r2SCAN run on zirconium cadmium oxide Zr3CdO (Pm-3m), (211) face finished: surface energy = 1.58 J/m²
r²SCAN+rVV10 run on intermetallic Ag2ZnGa (Pmm2), (102) face finished: surface energy = 1.03 J/m²
r2SCAN run on MgAl4Te7 (C2), (101) surface finished: surface energy = 0.38 J/m²
r²SCAN+rVV10 run on Cs3Au7 (P-1), (1-20) surface finished: surface energy = 0.55 J/m²
r2SCAN run on strontium platinum antimonide Sr4PtSb2 (I-42d), (100) face finished: surface energy = 0.52 J/m²
r²SCAN+rVV10 run on CdGeS2 (R-3m), (10-17) surface finished: surface energy = 0.46 J/m²
r2SCAN run on RuP4 (P41212), (100) surface finished: surface energy = 1.43 J/m²
r²SCAN+rVV10 run on Na6O(PO4)Cl (F-43m), (221) surface (remark: perhaps lowered by a distortion) finished: surface energy = 0.65 J/m²
r²SCAN+rVV10 run on Li2Cd3GeTe3Se2S (P1), (001) face finished: surface energy = 0.40 J/m²
r2SCAN run on BaLa2GeSe2 (P-3m1), (01-11) face finished: surface energy = 0.70 J/m²
r2SCAN run on Hf7Cu10 (Cmce), (100) surface finished: surface energy = 2.08 J/m²
r²SCAN+rVV10 run on Pb2SnGeTe4 (Cm), (101) surface finished: surface energy = 0.37 J/m²
r²SCAN+rVV10 run on intermetallic LiPt2 (R-3m), (0001) face finished: surface energy = 0.88 J/m²
r2SCAN run on potassium zinc oxide K4ZnO3 (Cc), (11-2) face finished: surface energy = 0.39 J/m²
r2SCAN run on VW3 (Pm-3n), (211) surface finished: surface energy = 3.46 J/m²
r²SCAN+rVV10 run on barium mercury tantalum oxide Ba2HgTaO6 (Fm-3m), (210) face finished: surface energy = 1.06 J/m²
r2SCAN run on beta-CuAlO2, (010) face (remark: perhaps lowered by a distortion) finished: surface energy = 1.25 J/m²
r2SCAN run on nickel titanium oxide NiTi2O5 (Cmcm), (110) face finished: surface energy = 0.78 J/m²
r2SCAN run on LiLa2Mg16 (R3m), (01-15) surface finished: surface energy = 0.88 J/m²
r2SCAN run on barium calcium palladium oxide BaCa6Pd3O12 (C2), (10-1) face finished: surface energy = 1.18 J/m²
r2SCAN run on Sb2O2(SO4) (C2/c), (10-1) face finished: surface energy = 0.18 J/m²
r²SCAN+rVV10 run on potassium hafnium rhenium oxide K2HfReO6 (Fm-3m), (210) face finished: surface energy = 1.42 J/m²
r2SCAN run on Sc4TiTaMo4C10 (R-3m), (10-17) face finished: surface energy = 2.36 J/m²
LDA run on intermetallic LiCd3 (Pm-3m), (221) face finished: surface energy = 0.76 J/m²
r2SCAN run on strontium bismuth oxide Sr3Bi4O9 (Cc), (111) face finished: surface energy = 0.54 J/m²
r2SCAN run on CoAl3 (P63/mmc), (10-13) surface, no spin finished: surface energy = 1.58 J/m²
r²SCAN+rVV10 run on Mo3Te2Se4 (Cm), (201) face (remark: may be polar) finished: surface energy = 0.73 J/m²
r2SCAN run on YMoN2 (Pnma), (101) surface finished: surface energy = 2.02 J/m²
r²SCAN+rVV10 run on zinc aluminum silicide ZnAl6Si2 (C2/m), (11-3) face finished: surface energy = 0.97 J/m²
r²SCAN+rVV10 run on strontium hafnium selenide Sr2HfSe4 (Pbam), (111) face finished: surface energy = 0.62 J/m²
PBEsol run on strontium rhenium oxide Sr2Re2O9 (P4/nmm), (111) face finished: surface energy = 0.39 J/m²
r2SCAN run on CuPt-ordered Ga0.5Al0.5As, (01-15) face (remark: may be polar) finished: surface energy = 1.05 J/m²